Computed values

crystal, symmetry, case, theory, remark, result, experimental value
NiPt, -, "film with its surfaces parallel to the (110) planes, about 8 Å thick ({100} on the underlying cubic axes), with Al for the outermost Pt", GGA-PBE, -, work function φ 4.68 eV, -
TaNb₂MoAl₁₂, "Pmmm, #47", "neutral vacancy on the Al sublattice (V_{Al}) (site 3 of 6), 32-atom cell", r²SCAN, -, "near-Fermi-level density of states (DOS, window half-width ≈ 0.4 eV) 0.255 states/eV per atom", -
As2SbTe3, P3m1, "P substituting for Te (site 6 of 6), 1 in 18", GGA-PBE, -, lattice parameter a 4.127 angstrom; unit-cell parameter c 23.78 angstrom; average of the 6 shortest interatomic distances from the doping site 2.922 angstrom; lattice volume change on a per-atom basis -0.213 %, -
ordered Sb₂Se₀.₅S₀.₅Te₂, "Pm, #6", "isolated sheet, 2 layers", r2SCAN+rVV10, doubtful, VBM depth below vacuum 4.96 eV, -
TlSbO2, P4mm, under -2.25% of biaxial strain in the (001) plane (on the ordered crystal's own axes), HSE06@PBE, -, calculated widest band gap in the vicinity of the Fermi level 1.722 eV; calculated gap between the highest occupied and lowest unoccupied levels 1.722 eV, -
BaAg2SnSe4, I222, "(010) surface, 7.7 Å film", PET-MAD-S 1.6 (machine-learned potential), -, surface energy σ 0.24 J/m^2, -
Fe₄Ni, "C2/m, #12", "(100) surface plane, 5.7 Å film", GGA-PBEsol, -, "near-Fermi-level density of states (DOS, window half-width ≈ 0.2 eV) 1.074 states/eV per atom; spin polarisation in the vicinity of the Fermi level -57.99 %; largest single-site spin moment (m_max) 2.785 μB", -
BaGe3, P63/mmc, "(10-11) surface, 11.5 Å film", r2SCAN+D3(BJ), -, calculated band gap E_g 0.00 eV, "bulk BaGe3 (P63/mmc): band gap 0 eV (a metal, no gap)"
ordered BiSbS₁.₅TeSe₀.₅, "Cm, #8", -, r²SCAN, -, effective mass of electrons 0.17 m0, -
BiSb3Se2Te4, Cm, "neutral Sb-on-Se antisite (6-fold site), 30-atom cell, from the pure elements", SevenNet-l3i5+D3(BJ) (machine-learned potential), -, formation energy 1.08 eV, -
AgCuAs2S2, Pmn21, "(100) surface, 5.8 Å film", PET-OMAD-S (machine-learned potential), -, surface energy σ 0.32 J/m^2, -
SnSi2Ge3, Cm, "neutral Sn-on-Si antisite (next to 2 Ge, 1 Si and 1 Sn), 36-atom cell", HSE03, -, calculated widest band gap in the vicinity of the Fermi level 0.734 eV; calculated gap between the highest occupied and lowest unoccupied levels 0.734 eV, -